Simulation summary

| Crystal | Space group | Theory | Result |
|---|---|---|---|
| As2 Ba1 O6 | P6₃/mcm | r2SCAN shifted to the HSE06 gap | long-wavelength index of refraction 1.80; ion-clamped dielectric constant 3.26; index of refraction n for 589 nm light 1.83; static electronic birefringence 0.015; Δn(589 nm) 0.016; Abbe number 54 |
| B2 Co1 Ge1 O6 | R3̄ | r2SCAN+U shifted to the HSE06 gap | long-wavelength index of refraction 1.82; ion-clamped dielectric constant 3.31; index of refraction n for 589 nm light 1.84; static electronic birefringence 0.078; Δn(589 nm) 0.081; Abbe number 59 |
| C₁₄H₁₄Cl₄O | P1̄ | r2SCAN+rVV10 shifted to the HSE06 gap | long-wavelength index of refraction 1.71; ion-clamped dielectric constant 2.93; index of refraction n for 589 nm light 1.73; static electronic birefringence 0.065; Δn(589 nm) 0.068; Abbe number 59 |
| trirutile-type Li₂TiF₆ | - | r2SCAN shifted to the HSE06 gap | long-wavelength index of refraction 1.55; ion-clamped dielectric constant 2.41; index of refraction n for 589 nm light 1.57; static electronic birefringence 0.028; Δn(589 nm) 0.029; Abbe number 50 |
| Au4 S3 Tl2 | Pmmn | r2SCAN shifted to the HSE06 gap | long-wavelength index of refraction 3.10; ion-clamped dielectric constant 9.62; index of refraction n for 589 nm light 3.78; static electronic birefringence 0.180; Δn(589 nm) 0.408; direct absorption onset at α = 1 μm⁻¹ 1.93 eV |
| Cs1 Gd1 Te2 | R3̄m | r2SCAN+rVV10 shifted to the HSE06 gap | long-wavelength index of refraction 2.49; ion-clamped dielectric constant 6.18; index of refraction n for 589 nm light 2.84; static electronic birefringence 0.125; Δn(589 nm) 0.309; direct absorption onset at α = 1 μm⁻¹ 2.32 eV |
| La1 O8 P2 Sc1 | P3̄m1 | r2SCAN shifted to the HSE06 gap | long-wavelength index of refraction 1.72; ion-clamped dielectric constant 2.97; index of refraction n for 589 nm light 1.74; static electronic birefringence 0.037; Δn(589 nm) 0.037; Abbe number 53 |
| N2 O3 Ti3 | Cmc2₁ | r2SCAN shifted to the HSE06 gap | long-wavelength index of refraction 2.62; ion-clamped dielectric constant 6.84; index of refraction n for 589 nm light 2.80; static electronic birefringence 0.196; Δn(589 nm) 0.229; Abbe number 11 |
| Ag2 Cl6 Ir1 Rb1 | R3̄ | r2SCAN+rVV10 shifted to the HSE06 gap | long-wavelength index of refraction 1.83; ion-clamped dielectric constant 3.36; index of refraction n for 589 nm light 1.87; static electronic birefringence 0.060; Δn(589 nm) 0.070; Abbe number 29 |
| As1 Cd1 K1 | P4/nmm | r2SCAN+rVV10 shifted to the HSE06 gap | long-wavelength index of refraction 3.00; ion-clamped dielectric constant 8.97; index of refraction n for 589 nm light 3.40; static electronic birefringence 0.227; Δn(589 nm) 0.104; direct absorption onset at α = 1 μm⁻¹ 0.96 eV |
| Ca2 Cl3 Ge1 La1 S4 | Cmc2₁ | r2SCAN shifted to the HSE06 gap | long-wavelength index of refraction 2.14; ion-clamped dielectric constant 4.60; index of refraction n for 589 nm light 2.22; static electronic birefringence 0.042; Δn(589 nm) 0.052; Abbe number 20 |
| Al1 F9 In2 | P321 | r2SCAN shifted to the HSE06 gap | long-wavelength index of refraction 1.38; ion-clamped dielectric constant 1.91; index of refraction n for 589 nm light 1.39; static electronic birefringence 0.004; Δn(589 nm) 0.004; Abbe number 90 |